C12H24INaO6 in R-3
functional: r²SCAN+rVV10
dNN(H–C): 1.09 Å
dNN(C–O): 1.43 Å
dNN(Na–O): 2.32 Å
dNN(H–I): 3.33 Å

AgCu2Pd5La2 in P4/mbm
functional: r2SCAN
dNN(Pd–Cu): 2.53 Å
dNN(La–Cu): 2.72 Å
dNN(Pd–Ag): 2.87 Å

Sn3Pd4YBa2 in P-4m2
functional: r2SCAN
dNN(Pd–Sn): 2.70 Å
dNN(Y–Pd): 2.86 Å
dNN(Ba–Pd): 3.54 Å

Pd2LaBaP2 in P-3m1
functional: r2SCAN
dNN(Pd–P): 2.45 Å
dNN(La–P): 3.15 Å
dNN(Ba–Pd): 3.38 Å

RbLiCu2(SO4)2(OH)·H2O in Cm
functional: r²SCAN+U
dNN(H–O): 0.96 Å
dNN(S–O): 1.47 Å
dNN(Li–O): 1.87 Å
dNN(Cu–O): 1.93 Å
dNN(Rb–O): 2.80 Å

Ag3PS3 in R3c
functional: r2SCAN
dNN(P–S): 2.15 Å
dNN(Ag–S): 2.44 Å

Li4(O2)3 in Cc
functional: r2SCAN
nearest-neighbour spacing d(O–O): 1.31 Å
dNN(Li–O): 1.94 Å

Sr6In5Al in Cmmm
functional: r2SCAN
dNN(Sr–Al): 3.47 Å
dNN(Sr–In): 3.48 Å

ordered MgI0.5Cl1.5 in P-3m1
functional: r²SCAN+rVV10
dNN(Mg–Cl): 2.52 Å
dNN(Mg–I): 2.86 Å

In6RhBa in P4/mmm
functional: r2SCAN
dNN(Rh–In): 2.79 Å
nearest-neighbour spacing d(In–In): 2.81 Å
dNN(Ba–In): 3.63 Å

Au4Hf3Ge2 in P-62m
functional: r2SCAN
dNN(Au–Ge): 2.55 Å
nearest-neighbour spacing d(Au–Au): 2.75 Å
dNN(Hf–Au): 2.82 Å

Ga2Ni2Sc in I4/mmm
functional: r2SCAN
dNN(Ni–Ga): 2.29 Å
dNN(Sc–Ni): 2.92 Å